{"compound": "tungsten(VI) oxide (WO3)", "space_group": "P6mm, hexagonal", "method": "an independent-particle absorption spectrum (r2SCAN+D4, shifted to HSE06's gap)", "remark": "by direct transitions alone, 0.68 eV above the indirect gap", "absorption onset (α = 1 μm⁻¹) [eV]": 4.41}
{"compound": "CdInLuSe3", "space_group": "Cmcm, orthorhombic", "method": "r2SCAN+rVV10 with independent particles and r2SCAN+rVV10's gap, where absorption reaches 1 per μm", "remark": "by direct transitions alone, 0.18 eV above the indirect gap", "absorption onset (α = 1 μm⁻¹) [eV]": 1.83}
{"compound": "In2(BF4)F", "space_group": "P-1", "method": "r2SCAN with independent particles and HSE06's gap, where absorption reaches 1 per μm", "remark": "by direct transitions alone, 0.17 eV above the indirect gap", "absorption onset (α = 1 μm⁻¹) [eV]": 3.59}
{"compound": "BiCaNaSe3", "space_group": "Cm, monoclinic", "system": "gap: HSE06, wavelength: 1550, thickness: 500", "method": "r2SCAN+rVV10 with independent particles and HSE06's gap, where absorption reaches 1 per μm", "remark": "by direct transitions alone, 0.21 eV above the indirect gap", "absorption onset (α = 1 μm⁻¹) [eV]": 2.00}
{"compound": "IRaTe", "space_group": "C2/m, monoclinic", "method": "r2SCAN+rVV10 with independent particles and HSE06's gap, where absorption reaches 1 per μm", "absorption onset (α = 1 μm⁻¹) [eV]": 1.63}
{"compound": "Zn(HCO2)(OH)", "space_group": "Cc, monoclinic", "system": "gap: HSE06, wavelength: 589, thickness: 500", "method": "r2SCAN with independent particles and HSE06's gap, where absorption reaches 1 per μm", "remark": "by direct transitions alone, 0.14 eV above the indirect gap", "absorption onset (α = 1 μm⁻¹) [eV]": 6.63}
{"compound": "ilmenite-type TiSnO3", "space_group": "R-3", "method": "r2SCAN with independent particles and r2SCAN's gap, where absorption reaches 1 per μm", "remark": "by direct transitions alone, 0.43 eV above the indirect gap", "absorption onset (α = 1 μm⁻¹) [eV]": 1.93}
{"compound": "cesium germanium tribromide (CsGeBr3)", "space_group": "Pmc21, orthorhombic", "method": "r2SCAN+rVV10 with independent particles and r2SCAN+rVV10's gap, where absorption reaches 1 per μm", "absorption onset (α = 1 μm⁻¹) [eV]": 1.09}
{"compound": "WO2Cl2", "space_group": "Fmm2", "method": "an independent-particle absorption spectrum (r2SCAN+D4, shifted to HSE06's gap)", "remark": "by direct transitions alone, 0.03 eV above the indirect gap", "absorption onset (α = 1 μm⁻¹) [eV]": 3.62}
{"compound": "Cu2MoTe4", "space_group": "I-42m, tetragonal", "system": "gap: HSE06, wavelength: 589, thickness: 500", "method": "r2SCAN with independent particles and HSE06's gap, where absorption reaches 1 per μm", "remark": "by direct transitions alone, 0.30 eV above the indirect gap", "absorption onset (α = 1 μm⁻¹) [eV]": 1.20}
{"compound": "KS2Sb", "space_group": "C2/c, monoclinic", "method": "r2SCAN with independent particles and HSE06's gap, where absorption reaches 1 per μm", "remark": "by direct transitions alone, 0.19 eV above the indirect gap", "absorption onset (α = 1 μm⁻¹) [eV]": 2.49}
{"compound": "pyroxene CaGe2O6Zn", "method": "r2SCAN with independent particles and HSE06's gap, where absorption reaches 1 per μm", "remark": "by direct transitions alone, 0.51 eV above the indirect gap", "absorption onset (α = 1 μm⁻¹) [eV]": 5.02}